Calculated properties

When the aqueous cleavage of the Si-Ge bond of SiH(GeH3)(OH)-GeH3 (a cluster model of SiGe) by water (helped by H3PO4) (3 further explicit waters, etchant at 1 mol/L, direct path with no adduct) is calculated with LC-ωPBE-D3(BJ)/SMD//B3LYP-D4 (remark: this method missed its lab check; ωB97M-V's barriers for Ge and SiGe are far above those from measured etch rates), the Gibbs energy barrier at 25 °C (largest rise from the reactants or any minimum reached first) is 109.7 kJ/mol and the log10 of the Eyring rate per bond in s⁻¹ (25 °C, 1 mol/L of etchant) is -6.4. We ran LC-ωPBE-D3(BJ)/SMD//B3LYP-D4 on HF₂⁻-mediated Si–N bond breaking with NH₄⁺ participation in the SiCN model compound Si(CH₃)(OH)₂-NHSiH₃ in water (associative alternative to the most favorable pathway found, 1 M etchant as a preformed complex, 3 added explicit waters) (remark: this method missed its lab check; ωB97M-V's Si-N barriers are far below those from measured etch rates) and found that its Gibbs energy barrier at 25 °C (largest rise from the reactants or any minimum reached first) is 69.5 kJ/mol. We ran LC-ωPBE-D3(BJ)/SMD//B3LYP-D4 on the Ge(OH)₃-GeH₃ germanium cluster model with its Ge-Ge bond oxidized by peroxyacetic acid and HF in aqueous solution (cluster + 3 explicit waters, 1 mol dm⁻³ etchant as a preassociated complex, competing non-lowest path, multistep oxidation) (remark: this method missed its lab check; ωB97M-V's barriers for Ge and SiGe are far above those from measured etch rates) and found that its Gibbs energy barrier at 25 °C (largest rise from the reactants or any minimum reached first) is 129.7 kJ/mol. When the Si-Si bond-breaking attack of OH⁻(aq) on the SiH₂(SiH₃)-SiH₃ cluster model of silicon (cluster-continuum, 1 added explicit waters, etchant at 1 M, addition–elimination via an adduct) is calculated with ωB97M-V/SMD//B3LYP-D4 (remark: this method missed its lab check; the vibrations don't confirm a saddle; with so few waters the barrier may be far off), the Gibbs energy barrier at 25 °C (largest rise from the reactants or any minimum reached first) is 32.7 kJ/mol, the log10 of the Eyring rate per bond in s⁻¹ (25 °C, 1 mol/L of etchant) is 7.1 and the log10 of the second-order Eyring rate constant per bond in L mol⁻¹ s⁻¹ (25 °C, dilute limit) is 7.1.